Calculated properties

r²SCAN gives the recoil ejection of Hf(NH3) from the surface of aminated monoclinic HfO2(001), with 3.8 bridging NH2 and 3.8 bridging OH per nm², then modified (added HF: 0.9 per nm²) (collective outward-normal kick to Hf(NH3), 5 Hf-O and 1 Hf-F surface bonds, Hf 2.72 Å below the highest atom, 1.06 nm² cell, 0 K) a mean length of its Hf–O bonds with the surface prior to the kick of 2.14 Å, a Hf–F distance (bond to the surface, before recoil) of 2.12 Å, a Hf-N bond length within the group before the kick of 2.36 Å, a pre-kick mean N-H bond length in the group of 1.02 Å, a pre-recoil total Bader charge of the fragment of 2.72 e and an initial Bader charge of the Hf recoil atom of 2.65 e.